Computed values

At the HISS level, cobalt replacing yttrium in cubic yttrium sesquioxide [Ia-3, no. 206] (Y site surrounded by 6 O atoms averaging 2.28 Å away, m_tot(q = +1) = 3 μB, m_tot(q = 0) = 4 μB, q = +1 not in its ground-state configuration) (remark: the same atoms are lower as another defect; such values missed their lab check) shows a 0 K emission peak width (FWHM) for capture of a CBM electron by the +1 charge state of 0.57 eV.
At the DD-r2SCAN level, substitutional yttrium in cubic C (carbon) [Fd-3m, no. 227] (spin-polarized, total moment 1 μB at charge state +2 and 0 μB at charge state +1) (remark: may be a broken-symmetry spin state; the spin is unsure; such values missed their lab check) shows a 0 K emission peak width (FWHM) for capture of a CBM electron by the +2 charge state of 0.13 eV.